Calculated properties

formula & case & method & remark & isotropic hyperfine constant a$_{iso}$ of rhodium-103 [MHz] & anisotropic ¹⁰³Rh hyperfine constant b (A∥ = a + 2b) [MHz] \\
\hline
beta-silicon nitride & rhodium at an interstitial site (Rh$_\text{i}$), charge +1, spin 1, about S6 symmetry, nucleus: Rh with 6 N at 2.46 Å and 6 Si at 2.81 Å, part of the defect and with the most spin & HSE06 hybrid DFT & transition-metal guests' couplings missed their lab check; the orbital term is left out, and may be large & 74.0 & 8.18 \\